Computed values

HSE06+D3(BJ) predicts that a neutral Mo-on-Re antisite (next to 6 S) in MoReS3Se [Cm] (24-atom cell) has a DOS near EF (about ±0.4 eV) of 0.301 states/eV per atom. hybrid DFT (HSE06) gives neutral V_In in PdAu3Cu2In3 [No. 189] (27-site supercell) a DOS near EF (about ±0.4 eV) of 0.257 states/eV per atom. PET-OMAD-S (machine-learned potential) gives MoSi7C8 [P3m1] a heat of formation of -0.13 eV atom⁻¹. rMS-RPBEl predicts that BaNi4O8 [No. 166] has a DOS near EF (about ±0.4 eV) of 0.480 states/eV per atom, a spin polarisation near the Fermi level of 24.32 % and a largest local spin magnetic moment μ_spin of 1.506 μB. vdW-DF-C09 predicts that S substituting for B in YIr3B2 [P6/mmm] (1 in 12) (remark: doubtful: it includes the strain energy of another functional's geometry) has a substitution energy E_sub of 1.06 eV. r2SCAN+SOC gives MgScAu2Si2 [P-6m2] a DOS near EF (about ±0.2 eV) of 0.298 states/eV per atom. hybrid DFT (HSE06) gives B substituting for C in RbCrC2O6 [R-3] (1 in 8) an a of 4.821 Å, a unit-cell edge length c of 19.27 Å, an avg. dopant–NN distance (3 neighbors) of 1.352 Å and a change in average atomic volume of 0.375 %. DFT (r2SCAN) gives P_Se in Ba4BiSe2 [No. 141] (substituted fraction x = 1/8) a DOS near EF (about ±0.4 eV) of 0.609 states/eV per atom. hybrid DFT (HSE06) gives a (10-10) film of Ni2Zn2Ge (film thickness ~14 Å, plane indexed on the ordered lattice, Pd replacing the outermost Ni atoms) a calculated bandgap of 0.00 eV. hybrid DFT (HSE06) gives La3Cu4P4O2 [I4/mmm] a DOS near EF (about ±0.4 eV) of 0.227 states/eV per atom. DFT (r2SCAN) gives the (010) facet of Nb2Co3Cu [No. 40] (12.3 Å thick film) a mean nearest-neighbour distance of 2.484 Å, a geometric slab thickness excluding atomic radii of 10.95 Å and a minimum atomic pair distance r_min of 2.308 Å. hybrid DFT (HSE06) predicts that neutral Vac_V in Nb7V [No. 139] (32-atom supercell, V-rich conditions) (remark: doubtful: it includes the strain energy of another functional's geometry) has a defect formation energy of 2.78 eV. r2SCAN+SOC predicts that neutral Nb_i in ordered Ta0.5Nb0.5C [No. 157] (36-site supercell) has a DOS near EF (about ±0.4 eV) of 0.454 states/eV per atom. hybrid DFT (HSE06) predicts that MoNiCu [No. 187] (remark: doubtful: it includes the strain energy of another functional's geometry) has a heat of formation of 0.19 eV atom⁻¹. DFT (PBEsol) gives Ti2PtAl3 [No. 194] a V/N of 15.4 Å^3/atom. DFT (PBEsol) predicts that SrYO2I [I4mm] has a V/N of 21.9 Å^3/atom. mBEEF predicts that N_As in Al3PAsSb [No. 21] (dopant: N, 12.5%) has a calculated max. energy gap near EF of 1.320 eV and a calculated HOMO-LUMO energy gap ΔEHL of 1.320 eV. DFT (PBEsol) gives Ag_Rh (5-fold site) in La2MnRh3Sb4 [No. 21] (substituted fraction x = 1/9) a DOS near EF (about ±0.4 eV) of 0.561 states/eV per atom, a spin polarisation near the Fermi level of -7.37 %, a net μ_spin per cell of 10.75 μB and a largest local spin magnetic moment μ_spin of 3.437 μB. DFT (PBEsol) gives CsAcS2 [No. 166] a calculated direct gap Eg,dir of 2.599 eV. MACE-MPA-0 (machine-learned potential) predicts that PbSi2Ge2O9 [No. 40] has a maximum zone-centre vibrational frequency of the computational cell of 1028 1/cm. DFT (PBEsol) predicts that a (100) film of IrNi3B2 (~11 Å slab cut parallel to {111} of the cubic parent structure, with Pd occupying the outermost Ir sites) has a vacuum work function of 4.72 eV. AM05 gives Ag substituting for Ir (site 2 of 3) in W2Ir5Pt [Amm2] (1 in 20) a DOS near EF (about ±0.4 eV) of 0.701 states/eV per atom. PET-MAD-S 1.6 (machine-learned potential) predicts that Mg4Au3As [No. 166] has a Hill shear modulus of 21.74 GPa, a polycrystalline Young's modulus (Hill) of 59.20 GPa, a C11 of 118.0 GPa, a C12 of 66.69 GPa, a C13 of 54.54 GPa and a C33 of 76.44 GPa. BEEF-vdW gives In_Al in chalcopyrite AgAlSe2 [No. 122] (substituted fraction x = 1/10) (remark: doubtful: it includes the strain energy of another functional's geometry) a substitution energy E_sub of 0.90 eV. r2SCAN+D3(BJ)-ATM gives Ta_Mo in powellite (CaMoO4) (substituted fraction x = 1/8) a substitution energy E_sub of -0.04 eV. DFT (r2SCAN) predicts that Cr substituting for Ga in α-AgGaO2 [R-3m] (1 in 7) has a net μ_spin per cell of 3.001 μB and a largest local spin magnetic moment μ_spin of 2.877 μB. hybrid DFT (HSE06) gives the (010) facet of Cs4RuO4 [No. 12] (6.6 Å thick film) a largest local spin magnetic moment μ_spin of 1.082 μB. DFT (PBEsol) predicts that S substituting for Se (site 1 of 3) in Ag3PSe4 [Pmn21] (1 in 16) has a substitution energy E_sub of -0.21 eV. DFT (r2SCAN) gives S_C (next to 6 V) in NbVC [No. 156] (substituted fraction x = 1/12) a DOS near EF (about ±0.4 eV) of 0.538 states/eV per atom. DFT (PBEsol) gives neutral O_i in LiMnO2 [No. 70] (32-site supercell) a net μ_spin per cell of 0.000 μB and a largest local spin magnetic moment μ_spin of 3.152 μB. PET-MAD-S 1.6 (machine-learned potential) predicts that NaZn2AlSeS3 [No. 8] has a V/N of 21.9 Å^3/atom. DFT (PBEsol) gives Rb3NaAu2BiSb [No. 6] a V/N of 34.4 Å^3/atom.